Calculated properties

* molybdenum at the coincidence-lattice interface of iridium (111) with the tantalum-terminated (0001) face of WC-type TaN, lowest-energy site, one solute atom per 1.02 nm², 16:13 surface unit cell match, twist angle 13.9°, TaN strain 2.7% and 2.7%: r2SCAN (remark: an idealized interface, with no sites tried inside the TaN) shortest Mo-Ir distance from the solute 2.68 Å, Bader charge of the molybdenum solute 1.21 e, Voronoi polyhedral volume of the Mo solute atom 14.1 Å³